First-principles data

InGa5As6 (P3m1, trigonal) by HSE06 → formation enthalpy -0.42 eV/atom
V5RuGe2 (P-4m2, tetragonal) by r2SCAN+SOC → formation enthalpy -0.48 eV/atom
Sb4Al4NAs7 (R3m, rhombohedral) by HSE06 → formation enthalpy -0.04 eV/atom
FrK4Br5 (Immm) by HSE06 → formation enthalpy -1.90 eV/atom
ScZrNi2 (P4/mmm, tetragonal) by LDA → formation enthalpy -0.44 eV/atom
Mg2In3AlO8 (R-3m, rhombohedral) by WC (remark: doubtful: it includes the strain energy of another functional's geometry) → formation enthalpy -2.17 eV/atom
CsGaGeSeS3 (P1) by LDA (remark: doubtful: it includes the strain energy of another functional's geometry) → formation enthalpy -0.72 eV/atom
MoTa2NbC4 (Pmmm, orthorhombic) by LDA (remark: doubtful: it includes the strain energy of another functional's geometry) → formation enthalpy -0.49 eV/atom
Zr2WSi6 (C222, orthorhombic) by vdW-DF2 → formation enthalpy -0.07 eV/atom
Sc2Co4BCSi2 (Amm2, orthorhombic) by r2SCAN → formation enthalpy -0.53 eV/atom
HfTaAl2 (Cmmm, orthorhombic) by PBEsol → formation enthalpy -0.28 eV/atom
ZrAu4Zn3 (P4/mmm, tetragonal) by HSE06 (remark: doubtful: it includes the strain energy of another functional's geometry) → formation enthalpy -0.32 eV/atom
Mg2Cd3Se3Te2 (R3m, rhombohedral) by HSE06 → formation enthalpy -0.91 eV/atom
SnCu (R-3m) by HSE06 (remark: doubtful: it includes the strain energy of another functional's geometry) → formation enthalpy 0.14 eV/atom
Sc6InAgZn4 (I4/mmm) by r2SCAN → formation enthalpy -0.43 eV/atom
Mg2Sc2Au2AgZn (P-4m2) by r2SCAN+SOC → formation enthalpy -0.58 eV/atom
Y3Sc2AlN6 (C2/m, monoclinic) by LDA (remark: doubtful: it includes the strain energy of another functional's geometry) → formation enthalpy -1.99 eV/atom
NaBeAs (P4/nmm, tetragonal) by PET-OMat-S (machine-learned potential) → formation enthalpy -0.38 eV/atom
HSbS2 (C2/m, monoclinic) by BEEF-vdW → formation enthalpy -0.24 eV/atom
LaCoP (I41md, tetragonal) by PBEsol → formation enthalpy -1.05 eV/atom
Na2AuF (R-3m, rhombohedral) by HSE06 → formation enthalpy -1.40 eV/atom
Mg2PtZn (P63/mmc, hexagonal) by LDA → formation enthalpy -0.55 eV/atom
Li2HF (C2/m, monoclinic) by LDA → formation enthalpy -1.81 eV/atom
Sc2Pt4Cu2B (I4/mmm, tetragonal) by LDA (remark: doubtful: it includes the strain energy of another functional's geometry) → formation enthalpy -0.72 eV/atom